Computed values

Formula, Symmetry, System, Theory, Remark, Result
Ba2NiP, #160, -, PBEsol, -, mean density of states in a window of roughly ±0.4 eV centred on E_F 0.664 states/eV per atom
HfRh2Cu, #123, -, rMS-RPBEl, -, mean density of states in a window of roughly ±0.4 eV centred on E_F 0.831 states/eV per atom
Mo3B2, #127, "point defect Cl_B, 1/12 substitution", r2SCAN, -, mean density of states in a window of roughly ±0.4 eV centred on E_F 0.539 states/eV per atom
ScCu2Al3, #191, -, mBEEF, -, mean density of states in a window of roughly ±0.4 eV centred on E_F 0.284 states/eV per atom
VSb3Se8, #166, -, r2SCAN+D3(BJ), -, mean density of states in a window of roughly ±0.4 eV centred on E_F 0.304 states/eV per atom; near-E_F spin polarization 10.77 %; largest atomic spin magnetic moment 1.835 μB
MnFeNi6, #123, "point defect V_Ni[0] (next to 4 Fe and 8 Ni), supercell of 32 atoms", optPBE-vdW, -, mean density of states in a window of roughly ±0.4 eV centred on E_F 0.905 states/eV per atom; near-E_F spin polarization -15.09 %; total spin magnetic moment of the cell 37.65 μB; largest atomic spin magnetic moment 3.228 μB
IrIn2, I4/mcm, -, r2SCAN, -, mean density of states in a window of roughly ±0.4 eV centred on E_F 0.488 states/eV per atom
AgCu5Sn2, #25, "point defect Sb_Sn (site 2 of 2), with 12.5% antimony", LDA, -, mean density of states in a window of roughly ±0.4 eV centred on E_F 0.244 states/eV per atom
Ti2WMoTe8, #187, "point defect V_Mo[0], supercell of 48 atoms", MS-PBEl, -, mean density of states in a window of roughly ±0.4 eV centred on E_F 0.473 states/eV per atom
Ta2Nb4As3P3, #44, -, LDA, -, mean density of states in a window of roughly ±0.4 eV centred on E_F 0.259 states/eV per atom
Hf4FeCu3, #47, "point defect Cd_Cu (next to 4 Cu, 2 Fe and 8 Hf), 1/12 substitution", r2SCAN, "doubtful: the cells may differ in a second way, such as a distortion that only some of them made, so their differences needn't come from the stated change", mean density of states in a window of roughly ±0.4 eV centred on E_F 0.711 states/eV per atom
Au3In3Sb, #148, -, vdW-DF-C09, -, mean density of states in a window of roughly ±0.4 eV centred on E_F 0.364 states/eV per atom
AlB2-type ZrB2, -, "substitutional vanadium impurity at the zirconium site, 1/8 substitution", HSE06, -, mean density of states in a window of roughly ±0.4 eV centred on E_F 0.140 states/eV per atom
Ti4O5, #87, "point defect Ag_Ti, 1/16 substitution", PBEsol, -, mean density of states in a window of roughly ±0.4 eV centred on E_F 0.381 states/eV per atom
Ga4AsBi3, #215, -, r2SCAN+SOC, -, mean density of states in a window of roughly ±0.4 eV centred on E_F 0.091 states/eV per atom
SrZn4Si3, #123, "point defect V_Zn[0], supercell of 32 atoms", HSE06, -, mean density of states in a window of roughly ±0.4 eV centred on E_F 0.210 states/eV per atom
VMo2TaS8, #25, "point defect v_Mo[0] (site 2 of 2), supercell of 24 atoms", HSE06+D3(BJ), "doubtful: the cell, or its vacuum, may be too small for this result", mean density of states in a window of roughly ±0.4 eV centred on E_F 0.224 states/eV per atom
D024 TiPd3, -, "point defect Mn_Ti (site 2 of 2), 1/12 substitution", r2SCAN, -, mean density of states in a window of roughly ±0.4 eV centred on E_F 0.249 states/eV per atom; near-E_F spin polarization 4.35 %; total spin magnetic moment of the cell 4.986 μB; largest atomic spin magnetic moment 4.402 μB
W2Ir3Zn, #123, -, optPBE-vdW, doubtful, mean density of states in a window of roughly ±0.4 eV centred on E_F 0.471 states/eV per atom
D019 Ti3Sn, #194, "point defect Pb_Sn, with 25% lead", HISS, -, mean density of states in a window of roughly ±0.4 eV centred on E_F 0.735 states/eV per atom
Ta2WMoS8, Imm2, "O substituting for S (site 3 of 4), 1 in 16", HSE06+D3(BJ), -, mean density of states in a window of roughly ±0.4 eV centred on E_F 0.173 states/eV per atom
ZrPd3, #221, "point defect V_Pd[0], supercell of 32 atoms", PBEsol, "doubtful: the average over energy may be far from the value at the Fermi level itself, and can even change the other way", mean density of states in a window of roughly ±0.4 eV centred on E_F 0.517 states/eV per atom
Mg6Pd5Sn, C2/m, "neutral N interstitial, 24-atom cell", OFR2, -, mean density of states in a window of roughly ±0.4 eV centred on E_F 0.320 states/eV per atom
WOI3, #136, "point defect O_i[0], supercell of 40 atoms", r2SCAN+rVV10, -, mean density of states in a window of roughly ±0.4 eV centred on E_F 0.516 states/eV per atom
Ti2GaN, P63/mmc, "Mo substituting for Ti, 1 in 16", OFR2, -, mean density of states in a window of roughly ±0.4 eV centred on E_F 0.438 states/eV per atom
Ba2MgZn3Al4, #115, "point defect Al_i[0], supercell of 30 atoms", r2SCAN, -, mean density of states in a window of roughly ±0.4 eV centred on E_F 0.378 states/eV per atom
Fe3AuO, #63, "point defect B_O, 1/6 substitution", HSE06, doubtful: the cell isn't fully relaxed, mean density of states in a window of roughly ±0.4 eV centred on E_F 0.229 states/eV per atom; near-E_F spin polarization -27.06 %; total spin magnetic moment of the cell 59.99 μB; largest atomic spin magnetic moment 3.481 μB
TiNb5C2As2, #38, -, mBEEF, -, mean density of states in a window of roughly ±0.4 eV centred on E_F 0.486 states/eV per atom
Ca2MgPt4Al3, #115, "point defect V_Pt[0] (site 3 of 3), supercell of 40 atoms", r2SCAN+SOC, -, mean density of states in a window of roughly ±0.4 eV centred on E_F 0.399 states/eV per atom
SrPtAuIn, #160, "point defect V_Sr[0], supercell of 32 atoms", PBEsol, -, mean density of states in a window of roughly ±0.4 eV centred on E_F 0.406 states/eV per atom
fluorite-type PtSn2, #225, "point defect Al_Pt, 1/8 substitution", SCAN, doubtful, mean density of states in a window of roughly ±0.4 eV centred on E_F 0.361 states/eV per atom
ScCu5Ga7, #8, "point defect Si_Ga (next to 4 Cu, 9 Ga and 1 Sc), 1/14 substitution", r2SCAN+SOC, -, mean density of states in a window of roughly ±0.4 eV centred on E_F 0.247 states/eV per atom